Calculations on CaInSn<sub>2</sub> in P4/mmm with r2SCAN yield an optical dielectric constant (real part, 633 nm) of -22 and an imaginary part of the relative permittivity at 633 nm of 18.

Calculations on Ti5Ru4Ir in P4/mmm with r2SCAN yield an optical dielectric constant (real part, 633 nm) of 20 and an imaginary part of the relative permittivity at 633 nm of 35.

With r2SCAN, we obtain for La<sub>2</sub>ZnAl<sub>7</sub> in P-4m2 an optical dielectric constant (real part, 633 nm) of -1.3 and an imaginary part of the relative permittivity at 633 nm of 30.

With r2SCAN, we obtain for YScZr2Sb2 in I4mm an optical dielectric constant (real part, 633 nm) of 1.8 and an imaginary part of the relative permittivity at 633 nm of 14.